compound, space group, case, theory, magnetic moment [μ_B/atom], observed
Fe3Ni2, Fmmm, +1% biaxial (001) strain at constant perpendicular cell length, DFT (PBEsol), 1.7, "unstrained Fe0.6Ni0.4 (alloy, Fm-3m): saturation moment per atom = 1.82 μB"